Calculated properties

## HfO₂(001) (monoclinic, clean surface), surface O atom (bonded to 2 Hf, and to C of the adsorbate; level with the adsorbate-free surface's top heavy atom) beside intact adsorbed acetic acid, coverage 0.95 per nm²
r2SCAN on r2SCAN+rVV10 geometries results
remark: the surface is metastable, as it has a lower form; at best metastable, as a reacted form is lower; a bond of the surface opens
Bader charge of O (ground state): -1.26 e
Bader charge of O (with the core hole, counting its charge): -0.75 e

## bare (0001) surface of α-Al₂O₃, surface O atom (bonded to 3 Al, and to Si of the adsorbate; level with the adsorbate-free surface's top heavy atom) beside reacted SiH3Cl (split into SiH3 (on O) and Cl (on Al)), coverage 0.73 per nm²
r2SCAN on r2SCAN+rVV10 geometries results
remark: other products may be lower
Bader charge of O (ground state): -1.69 e
Bader charge of O (with the core hole, counting its charge): -0.99 e